Calculated properties

| Compound | Symmetry | System | Theory | Remark | Result |
|---|---|---|---|---|---|
| PrFe2Ge2 | I4/mmm | +3.38% shear strain between [100] and [001] | DFT-PBEsol | doubtful | density of states within about 0.2 eV of the Fermi level 1.417 states/eV per atom; spin polarisation near the Fermi level 61.16 %; largest spin moment on one atom 1.881 μB; energy relative to the unstrained cell 4.152 meV/atom |
| orthorhombic LaNbO4 | Cmmm, orthorhombic | - | DFT-r2SCAN | - | hole mass (harmonic mean over directions) 1.315 m_e |
| MoMn2P12 | C2/c | - | DFT-PBE | - | volume 14.6 Å³/atom |
| GaBP2 | P-4m2 | - | DFT-PBEsol | - | lowest optical phonon at the zone centre (negative if imaginary) 164.0 cm⁻¹ |